Computed values

compound, space group, case, method, remark, principal ¹⁷O hyperfine value (smallest in size) [MHz], principal ¹⁷O hyperfine value (middle in size) [MHz], principal ¹⁷O hyperfine value (largest in size) [MHz], core-polarization part of the isotropic ¹⁷O hyperfine coupling [MHz]
α-quartz SiO2, -, "Sn–Na defect pair (Sn_Si–Na_i), charge 0, spin 1/2, about C1 symmetry, nucleus: O with 1 Si at 1.59 Å, 1 Sn at 2.03 Å and 1 Na at 2.19 Å, 2.03 Å from the atom with the most spin", hybrid DFT (HSE06), -, -18.8, -18.9, -31.9, 2.84
alpha-Al2O3, -, "Ga–Cu defect pair (Ga_Al–Cu_i), charge +2, spin 1/2, about C1 symmetry, nucleus: O with 4 Al at 1.90 to 2.10 Å and 1 Cu at 2.00 Å, 2.0 Å from the atom with the most spin", hybrid DFT (HSE06), -, -8.35, -8.44, -34.1, 6.19
m-ZrO2, -, "Zr-site Co (CoZr), charge +1, spin 2, about C1 symmetry, nucleus: O with 1 Co at 1.92 Å and 2 Zr at 2.08 to 2.09 Å, 1.92 Å from the atom with the most spin", hybrid DFT (HSE06), "a lower, rearranged state exists; the ground state is unsure", -7.10, -7.28, 9.10, -4.97
monoclinic HfO2, -, "Hf-site Ba (BaHf), charge -1, spin 1/2, about C1 symmetry, nucleus: O with 3 Hf at 2.05 to 2.12 Å, 2.66 Å from the atom with the most spin", hybrid DFT (HSE06), this charge is never the stable one, -2.03, -2.16, -14.5, 3.26
β-Ga2O3, -, "Mg–Zn defect pair (MgGa–ZnGa), charge 0, spin 1, on the Ga site with 4 O at a mean 1.84 Å and the Ga site with 6 O at a mean 2.00 Å, about C1 symmetry, nucleus: O with 3 Ga at 1.87 to 2.00 Å, 3.97 Å from the atom with the most spin", hybrid DFT (HSE06), the ground state is unsure, -5.87, -5.99, -58.7, 15.0
rutile GeO2, "P42/mnm, tetragonal", "Ge-site Ga (GaGe), charge 0, spin 1/2, about Cs symmetry, nucleus: O with 3 Ge at 1.87 to 1.93 Å, 2.6 Å from the atom with the most spin, mean of 2 alike", hybrid DFT (HSE06), -, 2.53, 2.90, -12.4, 3.84
tetragonal rutile SnO2, -, "Sn-site Rh (RhSn), charge 0, spin 1/2, about D2h symmetry, nucleus: O with 1 Rh at 1.97 Å and 2 Sn at 2.10 Å, 1.97 Å from the atom with the most spin, mean of 2 alike", hybrid DFT (HSE06), -, 7.51, 9.34, -42.3, 13.3
tetragonal TiSrO3, "I4/mcm, tetragonal", "Ti-site Mo (MoTi), charge +1, spin 1/2, about C1 symmetry, nucleus: O with 1 Ti at 1.93 Å, 1 Mo at 2.00 Å and 2 Sr at 2.70 to 2.76 Å, 2.0 Å from the atom with the most spin", hybrid DFT (HSE06), some of the distortion may be the host's own, 6.06, 7.37, -11.2, 3.67